DFT results

[MACE-MPA-0 (machine-learned potential)] tetragonal ScBa2TaO6 (P4/mmm, No. 123), P4/mmm atomic arrangement with 67% mixed pairs: volume = 14.4 Å³ per atom